{"formula": "MgZr2Au", "sg": "P4mm, no. 99", "xc": "HSE12s", "calculated band gap [eV]": 0.00}
{"formula": "Pb4SnTe5", "sg": "R-3m, no. 166", "case": "ε_biax = -3% in the (0001) plane", "xc": "r²SCAN+rVV10", "average volume per atom [Å³ per atom]": 32.7}
{"formula": "Cu2ZnGeTe4", "sg": "I-42m", "xc": "BEEF-vdW", "remark": "without LO-TO splitting", "highest phonon wavenumber at q = 0 (without LO–TO splitting) [cm⁻¹]": 209}
{"formula": "TiS2", "sg": "P6_3mc, no. 186", "case": "ε_biax = +2.4% in the (0001) plane", "xc": "HSE12", "calculated band gap [eV]": 1.25, "lab value": "unstrained TiS2 (C6, P-3m1): optical gap = 0.7 eV (298 K, Ti1+xS2, x near 0)"}
{"formula": "TiPd7", "sg": "Fm-3m, no. 225", "xc": "SevenNet-l3i5 (machine-learned potential)", "ΔE_f [eV per atom]": -0.33}
{"formula": "HfTi2Pt4Bi4", "sg": "I-42m", "xc": "PBE0-1/3+SOC", "calculated minimum direct band gap [eV]": 2.381}
{"formula": "VRuPdAu", "sg": "Pmmm, no. 47", "xc": "RPA@PBEsol", "remark": "doubtful: it includes the strain energy of another functional's geometry", "ΔE_f [eV per atom]": -0.08}
{"formula": "LaRu2Si2N", "sg": "I4/mmm, no. 139", "xc": "r²SCAN+D3(BJ)", "average volume per atom [Å³ per atom]": 15.9}